First-principles data

| Crystal | Space group | Case | Theory | Remark | net μ$_{spin}$ per cell [μB] | Largest atomic spin magnetic moment [μB] |
|---|---|---|---|---|---|---|
| alpha-TiNBr | Pmmn | S substituting for Br, 12.5% S | SCAN | doubtful: the moment doesn't fit the electron count, so bands are partly filled on this k-mesh | 0.755 | 0.381 |